compound, system, method, remark, smallest bonded Mo–Mo distance [Å], maximum Mo–Mo bond length [Å], bond length between surface Mo and adsorbate C [Å], bond length between surface Mo and adsorbate Al [Å]
clean (110) surface of molybdenum, "surface Mo atom (bonded to 10 Mo, and to C and Al of the adsorbate; 0.1 Å above the adsorbate-free surface's top heavy atom) beside reacted AlMe2Cl (split into C2H6Al (on Mo) and Cl (on Mo)), surface concentration Γ = 0.89 nm⁻²", r2SCAN+rVV10, other products may be lower, 2.62, 3.21, 2.51, 2.65